triclinic In7GaPAs7 (P1) by PBEsol -> calculated HOMO-LUMO energy gap ΔEHL 0.000 eV
trigonal Ga4Al4Te3Se5 (P3m1), Cl_{Se} defect (site 2 of 5), 1/20 substitution by HSE06+D3(BJ) -> calculated HOMO-LUMO energy gap ΔEHL 0.000 eV
trigonal Ga5AlAs4Sb2 (P3m1), Bi_{Sb} defect (next to 4 Ga), 1/8 substitution by HISS+SOC -> calculated HOMO-LUMO energy gap ΔEHL 0.046 eV
stannite Cu2CdSnS4 (I-42m), Ga_{Sn} defect, 1/4 substitution by WC -> calculated HOMO-LUMO energy gap ΔEHL 0.000 eV
orthorhombic MgZn3Si2O8 (Imm2), neutral Si_{Zn} defect (4-fold site), 28-atom host supercell by AK13 -> calculated HOMO-LUMO energy gap ΔEHL 2.030 eV
cubic Rb3CrH6 (Fm-3m), neutral Vac_{Rb} defect (6-fold site), 40-atom host supercell by DD-r2SCANH -> calculated HOMO-LUMO energy gap ΔEHL 2.416 eV, total spin moment per cell 11 Bohr magnetons, maximum local spin moment 3.122 Bohr magnetons
orthorhombic In4GaN5 (Imm2), neutral In_{i} defect, 30-atom host supercell by PBEsol -> calculated HOMO-LUMO energy gap ΔEHL 0.000 eV
tetragonal HgSnAs2 (I-42d) by HSE06 -> calculated HOMO-LUMO energy gap ΔEHL 0.026 eV
orthorhombic Ga3AlPAs3 (Pmm2), neutral P_{Al} defect, 32-atom host supercell by mBEEF -> calculated HOMO-LUMO energy gap ΔEHL 0.407 eV
rhombohedral Ba3NiO4 (R-3c), K_{Ba} defect, 1/12 substitution by HSE06 -> calculated HOMO-LUMO energy gap ΔEHL 0.951 eV, total spin moment per cell 9 Bohr magnetons, maximum local spin moment 1.843 Bohr magnetons
trigonal InGa2AlP4 (P3m1), neutral P_{Al} defect, 32-atom host supercell by vdW-DF-C09 -> calculated HOMO-LUMO energy gap ΔEHL 0.000 eV
triclinic TaNbAsP (P1), Sn_{P} defect (next to 2 Nb and 4 Ta), 1/12 substitution by HSE06 -> calculated HOMO-LUMO energy gap ΔEHL 0.000 eV
In4AlP4Sb (Imm2), neutral Al interstitial, 30-atom cell by HSE06 -> calculated HOMO-LUMO energy gap ΔEHL 0.000 eV
cubic ZnPo (F-43m), Ga_{Zn} defect, 1/16 substitution by HSE06 (remark: doubtful: the cell isn't fully relaxed) -> calculated HOMO-LUMO energy gap ΔEHL 0.000 eV
monoclinic Sr3SiCl2 (C2/m), Te_{Cl} defect, 1/10 substitution by WC -> calculated HOMO-LUMO energy gap ΔEHL 0.000 eV
monoclinic Mg2GeSi2O8 (C2/m), neutral Ge_{Mg} defect, 26-atom host supercell by PBEsol -> calculated HOMO-LUMO energy gap ΔEHL 1.532 eV
rhombohedral LiScHf2O6 (R3), Co_{Li} defect, 1/4 substitution by HSE06 -> calculated HOMO-LUMO energy gap ΔEHL 2.611 eV, total spin moment per cell 2 Bohr magnetons, maximum local spin moment 1.975 Bohr magnetons
rhombohedral Y2CoNiO6 (R-3), neutral Vac_{Co} defect, 40-atom host supercell by HSE06 -> calculated HOMO-LUMO energy gap ΔEHL 0.000 eV, total spin moment per cell 7 Bohr magnetons, maximum local spin moment 1.620 Bohr magnetons
triclinic In3N2P (P1), O_{N} defect (site 3 of 4), 1/8 substitution by r2SCAN+D3(BJ)-ATM -> calculated HOMO-LUMO energy gap ΔEHL 0.000 eV
monoclinic Ba2P7I (P21/m), S_{P} defect (site 5 of 5), 1/28 substitution by AM05 -> calculated HOMO-LUMO energy gap ΔEHL 0.148 eV
monoclinic AgZn2GaSe4 (Pm) by mBEEF -> calculated HOMO-LUMO energy gap ΔEHL 0.107 eV
akimotoite (MgSiO3) (R-3), Au_{Si} defect, doped with 25% gold by DD-r2SCANH -> calculated HOMO-LUMO energy gap ΔEHL 3.925 eV, total spin moment per cell 1 Bohr magnetons, maximum local spin moment 0.417 Bohr magnetons
tetragonal Ge4Si3 (I-4m2), neutral Vac_{Si} defect (site 3 of 3), 28-atom host supercell by rev-vdW-DF2 -> calculated HOMO-LUMO energy gap ΔEHL 0.000 eV
trigonal Pb2SnSe2Te (P3m1), Bi_{Sn} defect, 1/4 substitution by TM -> calculated HOMO-LUMO energy gap ΔEHL 0.000 eV